Formula	Space group	Case	Theory	Remark	Result
Al3 La2 O9 Y1	#65	-	HSE06@PBE	-	theoretical smallest direct gap 5.261 eV
SnGeSTe	R3m	-3.6% biaxial strain in the (0001) plane, other dimensions held	B3LYP	doubtful: the run may have ended in a false, metastable or unconverged electronic or spin state	theoretical band gap 0.0 eV